First-principles data

formula; symmetry; functional; compression modulus [GPa]
AgCd2GaS4; I-42m; DFT (PBEsol); 66
Al4PAs2Sb; I-4, No. 82; PET-OMAD-S (machine-learned potential); 66
Ba5Sb2OTe; P4/mmm, No. 123; DFT (PBEsol); 36
Ba2LaAsO6; Fm-3m, No. 225; PET-OMat-S (machine-learned potential); 125